DFT results

compound	space group	system	functional	remark	result
AlAu₂	Fm3̄m, no. 225	-	optB88-vdW	-	density of states within about 0.2 eV of the Fermi energy 0.341 states/eV per atom; average Fermi velocity 12.76 10⁵ m/s
Al3Si	Pm-3m	-	r2SCAN+D3(BJ)	-	formation energy 0.14 eV/atom
BrCl₃PdTl₂	Amm2, no. 38	+0.8% uniaxial strain along [001]	DFT (r2SCAN)	-	ε(0) 11.8
Al5NAs4	R3m	-	PET-OMAD-S (machine-learned potential)	-	minimum optical phonon frequency ω_min at the Γ point (imaginary modes negative) 47.03 cm-1
Pt₃Zn₅	Cmmm, no. 65	-	DFT (r2SCAN)	-	density of states within about 0.2 eV of the Fermi energy 0.243 states/eV per atom
FeTe₄Zn₃	P4̄2m, no. 111	-	hybrid DFT (HSE06)	doubtful	theoretical band gap Eg 2.03 eV
Ba₂ClP	R3̄m, no. 166	-	DFT-PBEsol	-	bulk modulus 31 GPa
Ag₂Br₂HgI₂	P1, no. 1	-	AM05	-	theoretical direct gap Eg,dir 1.400 eV
Se₂Te	C2/m, no. 12	-1.5% biaxial strain in the (100) plane	rev-vdW-DF2	-	cell volume per atom 31.4 Å^3/atom
CuGaPt₂	Pmmm, no. 47	-	hybrid DFT (HSE06)	-	formation energy -0.60 eV/atom
SnGeO4	Pmmm	+4.5% uniaxial strain along [100]	hybrid DFT (HSE06)	-	theoretical band gap Eg 2.44 eV
lithium hexafluorogermanate	P3̄1m, no. 162	-	DFT-PBEsol	-	minimum optical phonon frequency ω_min at the Γ point (imaginary modes negative) 160.4 cm-1; lattice thermal conductivity in the c direction at 300 K 3.723 W/(m·K)